We ran HSE06 on r2SCAN geometries on an O atom (neighbours Ga at 1.86 Å (which has 4 O), Zn at 2.07 Å (4 O), Ga at 2.18 Å (5 O), In at 2.27 Å (5 O); 2.53 Å from the defect) at an O vacancy (charge +1; the missing O was bonded to 1 In, 1 Ga and 1 Zn; nearest metals Ga at 1.8 Å, In at 2.1 Å, Zn at 2.7 Å, Zn at 3.0 Å and Ga at 3.4 Å) in InGaZnO4 with an amorphous structure (remark: not checked against measurements; a learned potential made the glass; this form is never the stable one in HSE06) and found that its isotropic ¹⁷O hyperfine coupling is -108 MHz, its principal ¹⁷O hyperfine value (smallest in size) is -94.0 MHz, its principal ¹⁷O hyperfine value (middle in size) is -95.0 MHz and its principal ¹⁷O hyperfine value (largest in size) is -136 MHz.